When the Ca-Ru-Pd-Sn compound Ca$_2$RuPdSn$_4$ (Amm2) is calculated with r²SCAN, the resistivity times mean free path along worst axis is 28.3 ×10⁻¹⁶ Ω m².

When YCuMgSe3 (P21/m) is calculated with r²SCAN, the electron mass (along a) is 0.29 m_e, the electron mass (along b) is 0.39 m_e and the electron mass (normal to the ab plane) is 1.4 m_e.

We ran r²SCAN on the Sc-Mg-In compound ScMgIn$_6$ (P4/mmm) and found that its formation energy is -0.2 eV/atom.

When LaAlSi$_2$ (lanthanum aluminum silicide) (Pnma) is calculated with r²SCAN, the mean Bader basin volume (La) is 22.4 Å³, the mean Bader basin volume (Al) is 9.9 Å³ and the mean Bader basin volume (Si) is 24.6 Å³.

When the Tm-Co-Ga compound TmCoGa$_5$ (P4/mmm) is calculated with r²SCAN, the mean interband ε2 from 800 to 2500 nm is 29.

When Sr2Pb2ErCu3O8 (P4/mmm) is calculated with r²SCAN, the volume is 14 Å³/atom.

We ran r2SCAN+U+rVV10 on Tl$_2$WI$_2$Cl$_4$ (C2/m) and found that its field gradient Vzz (Tl) is 10.3 ×10²¹ V/m², its field gradient's asymmetry (Tl) is 0.07, its field gradient Vzz (W) is -14.9 ×10²¹ V/m², its field gradient's asymmetry (W) is 0.04, its field gradient Vzz (I) is 32.1 ×10²¹ V/m² and its field gradient's asymmetry (I) is 0.07.

We ran r²SCAN on ZrZn2Si (P4/mmm) and found that its formation energy is -0.4 eV/atom.